Simulation summary

HfTiO4 in I-4m2 / DFT-PBE / calculated Eg^dir 2.520 eV
PbCl2-type ThS2, (001) surface, 17.1-Å-thick slab / DFT-PBEsol / nearest-neighbor distance averaged over all atoms 2.775 Å / height difference between the highest and lowest nuclei in the film 15.80 Å / shortest interatomic distance d_min 2.716 Å
InSb3SeTe5 in #6, two-dimensional structure, layer count 1 / PBE+D3(BJ) / cleavage energy Ecl 0.46 J m⁻²
HfZrTiN3 in Imm2, (010) surface, 4.4 Å film / DFT-PBEsol / nearest-neighbor distance averaged over all atoms 2.149 Å / height difference between the highest and lowest nuclei in the film 2.466 Å / shortest interatomic distance d_min 2.122 Å
Ti4VCrC4 in C2/m / DFT (LDA) / lattice parameter a 14.09 Å / cell parameter along the b axis 2.965 Å / c 5.127 Å
PdTaNbS6 in #8, two-dimensional structure, layer count 1 / rev-vdW-DF2 / heat of formation -0.91 eV atom⁻¹
TaNbAl6 in C2/m / DFT-PBEsol / average DOS within approximately ±0.2 eV of the Fermi level 0.140 states/eV per atom
AgCuSn in #139, (001) surface, 13.3-Å-thick slab / PET-OMAD-S (machine-learned potential) / surface energy σ 0.72 J m⁻²